| crystal | symmetry | system | method | electronic density of states near the Fermi level (within about 0.2 eV) [states/eV per atom] | spin polarisation near the Fermi level [%] | largest atomic spin magnetic moment [μB] |
|---|---|---|---|---|---|---|
| niobium manganese silicide Nb<sub>2</sub>MnSi<sub>6</sub> | C222, No. 21 | +1% (001) biaxial strain | LDA | 0.356 | -23.74 | 0.746 |